Simulation summary

Hg2GeSiP4 in I-4, no. 82 by r²SCANh (remark: without LO-TO splitting) => highest zone-center phonon 469 cm⁻¹
Ba2MgO3 in C2/c by HSE => calculated least direct gap 5.10 eV, density 5.44 g/cm³, energy above competing phases 30 meV/atom
MnVS3 in P21/m, no. 11 by r²SCAN, from the optical spectrum => plasma energy of the free electrons 1.32 eV
AgCd2AlTe4 in I-4, (110) surface by r²SCAN+rVV10 => surface energy 0.49 J/m²
YNiIn2 in Cmcm, no. 63 by r²SCAN+rVV10 => magnetic moment 0.00 μB per atom
scheelite-type neodymium arsenate by r²SCAN => shear modulus 64 GPa, Young's modulus 169 GPa
Hf2ZrC2 in R-3m, no. 166 by r²SCAN => highest vibration at Γ, without the longitudinal shift 576 cm⁻¹, lowest optical vibration 85 cm⁻¹, root-mean-square frequency of the vibrations 358 cm⁻¹
LiMgAlF6 in P321, no. 150 by r²SCAN+rVV10 => density 3.23 g/cm³, energy above competing phases -15 meV/atom, cohesive energy 5.15 eV/atom
Ag2GaAlS4 in I-4, temperature: 300 by GGA-PBEsol => lattice thermal conductivity along c at 300 K by the Boltzmann equation in PBEsol 0.88 W/(m K)
FeAlSi in P4mm, no. 99 by r²SCAN => magnetic moment 0.00 μB per atom
Sc2O in I41/amd, no. 141 by r²SCAN+rVV10 => ratio of the second-greatest to the greatest of the three principal plasma energies 0.75, share of sunlight that a flat surface absorbs 52 %, transmittance of daylight through a film 10 nm thick 33 %, plasmonic quality −ε1/ε2 at 1064 nm 0.08, reflectance at 1064 nm 53 %, contrast of the reflectance between polarisations at 1064 nm 3 points
scheelite strontium tungstate in I41/a, no. 88 by Boltzmann equation in r²SCAN => share of the lattice thermal conductivity that is tunnelling between modes in r2SCAN at 300 K 8.10 %, ratio of the best direction's lattice thermal conductivity to the worst's at 300 K by the Boltzmann equation in r2SCAN 1.05, lattice thermal conductivity in its worst direction at 300 K by the Boltzmann equation in r2SCAN 3.01 W/(m K), mean width of the phonons, as a share of their frequency, in r2SCAN at 300 K 2.2 %, mean lattice thermal conductivity at 300 K by the Boltzmann equation in r2SCAN 3.11 W/(m K); vs measured: thermal conductivity = 3 W/(m K) (single crystal, 298 K)